Simulation summary

| Formula | Symmetry | Method | Result |
|---|---|---|---|
| Ta2BaO5F2 | I4/mmm, tetragonal | r2SCAN+rVV10 | density 7.95 g/cm³; energy above competing phases 110 meV/atom; cohesive energy 6.84 eV/atom |
| thallium boride (TlB6) | Pm-3m, cubic | DFT (r2SCAN) | density 5.86 g/cm³; energy above competing phases 246 meV/atom; cohesive energy 5.36 eV/atom; states at Fermi level 0.41 per eV per atom |
| iron rhenium nitride (FeReN2) | P-6m2, hexagonal | DFT (r2SCAN) | density 10.23 g/cm³; energy above competing phases 37 meV/atom; cohesive energy 5.52 eV/atom; states at Fermi level 0.41 per eV per atom |
| yttrium magnesium hydride (YMgH6) | P4/mmm, tetragonal | DFT (r2SCAN) | density 3.28 g/cm³; cohesive energy 2.68 eV/atom; states at Fermi level 0.083 per eV per atom |
| Fe3CrO6 | R-3 | DFT (r2SCAN) | density 5.29 g/cm³; energy above competing phases 5 meV/atom; cohesive energy 5.32 eV/atom |
| ordered Sr0.5Ca0.5F2 | Pnma, orthorhombic | DFT (r2SCAN) | density 4.09 g/cm³; cohesive energy 5.42 eV/atom |
| sodium neptunium oxide (NaNpO3) | Im-3, cubic | DFT (r2SCAN) | density 7.24 g/cm³; energy above competing phases 72 meV/atom; cohesive energy 5.70 eV/atom |
| intermetallic GdMgPb | I4/mmm, tetragonal | DFT (r2SCAN) | density 8.00 g/cm³; cohesive energy 3.39 eV/atom; states at Fermi level 0.328 per eV per atom |